Within r²SCAN+rVV10, C12H16N6O10 (P-1) is found to have a distance to the convex hull of 217 meV per atom, an energy of cohesion of 4.76 eV per atom and a density of 1.83 g/cm^3. EuKRb2Cl6 (R-3m, no. 166) was studied in r²SCAN+rVV10 shifted to the HSE06 gap, where its theoretical absorption threshold measured from the band-gap energy equals 0.09 eV, its absorption threshold for vertical transitions at α = 10 μm⁻¹ equals 4.43 eV, its direct absorption coefficient at 589 nm equals 0.00 per μm and its maximum theoretical PV efficiency for a 0.5-micrometer-thick absorber (direct absorption only) equals 5.6 %. AgBaF5 (P-1, no. 2) was studied in r2SCAN meta-GGA, where its Ag 4d PDOS per atom integrated over occupied states equals 8.9, its centre of gravity of the occupied Ag 4d states with respect to the top of the valence band equals -3.42 eV, its Ba 5p PDOS per atom integrated over occupied states equals 5.9, its centre of gravity of the occupied Ba 5p states with respect to the top of the valence band equals -9.22 eV, its F 2p PDOS per atom integrated over occupied states equals 5.6 and its centre of gravity of the occupied F 2p states with respect to the top of the valence band equals -2.27 eV. Nb2PtTe6 (C2/m) was studied in r²SCAN+rVV10, where its theoretical energy gap equals 0.00 eV. Mn3OF8 (Cc) was studied in r²SCAN+U, where its electron effective mass m* equals 4.20 m_0. Within r2SCAN meta-GGA, TaNiAu2 (P4mm) is found to have an interband ε_2 at 0.5 eV of 55, an interband ε_2 at 0.75 eV of 56, an interband ε_2 at 1 eV of 48, an interband ε_2 at 1.25 eV of 36, an interband ε_2 at 1.5 eV of 29 and an interband ε_2 at 2 eV of 17. Zr3SbS8 (R-3m) was studied in r²SCAN+rVV10, where its theoretical band gap including spin-orbit coupling equals 0.00 eV. AgPt5Ca6 (Cmmm, no. 65) was studied in r2SCAN meta-GGA, where its Ca 3d projected DOS at the Fermi level (states/eV per Ca atom) equals 0.10, its Pt 5d projected DOS at the Fermi level (states/eV per Pt atom) equals 0.082 and its Ag 4d projected DOS at the Fermi level (states/eV per Ag atom) equals 0.013. Within r2SCAN meta-GGA, MnY2C2 (C2/m, no. 12) is found to have a plasma frequency of 1.89 eV, a v_F,rms of 2.80 ×10⁵ m/s, a ρ·λ of 41.1 ×10⁻¹⁶ Ω m², a plasma frequency along the direction where it is lowest of 1.51 eV, a max. plasma freq. of 2.07 eV and a resistivity × MFP along the best axis of 36.1 ×10⁻¹⁶ Ω m². Within r2SCAN meta-GGA, Zn2Rh2CoFeTa2 (P-4m2, no. 115) is found to have an interband ε_2 at 3 eV of 22 and an interband ε_2 at 5 eV of 11. Within r2SCAN meta-GGA, Np2Au3Al4Si2 (Cmmm) is found to have a maximum ρλ over the transport axes of 32.7 ×10⁻¹⁶ Ω m² and a degree of spin polarization of the current of -12 %. Cr2YSrO8 (F222, no. 22) was studied in r²SCAN+U, where its average QTAIM atomic volume of Sr equals 15.1 Å^3, its average QTAIM atomic volume of Y equals 12.6 Å^3, its average QTAIM atomic volume of Cr equals 7.3 Å^3 and its average QTAIM atomic volume of O equals 15.7 Å^3. Ag4LaCa (Imm2, no. 44) was studied in r2SCAN meta-GGA, where its bare Drude plasma energy equals 3.91 eV, its minimum Drude plasma frequency over polarization directions equals 3.41 eV, its lowest plasmon energy ħω_pl equals 9.58 eV, its localized surface plasmon resonance quality factor −ε_1/ε_2 at 633 nm equals 0.82, its solar energy absorption of an opaque layer equals 35 % and its visible light transmission (VLT) through a 10 nm film equals 40 %. The 119Sn Mössbauer spectrum of V4AlSn (Cmmm) was studied in r2SCAN meta-GGA, where its Sn isomer shift δ (vs. CaSnO3 or SnO2) equals 1.53 mm/s, its Sn Mössbauer ΔE_Q equals 0.85 mm/s, its electric field gradient V_zz at Sn equals -10.1 ×10²¹ V/m² and its asymmetry parameter of the electric field gradient at Sn equals 0.26. Rh3ScGe2 (P63/mmc, no. 194) was studied in r2SCAN meta-GGA, where its average QTAIM atomic volume of Sc equals 10.3 Å^3, its average QTAIM atomic volume of Rh equals 17.3 Å^3 and its average QTAIM atomic volume of Ge equals 14.4 Å^3. K4Mo2O6S2·3H2O (C2/c, no. 15) was studied in r2SCAN meta-GGA, where its K_0 equals 23 GPa.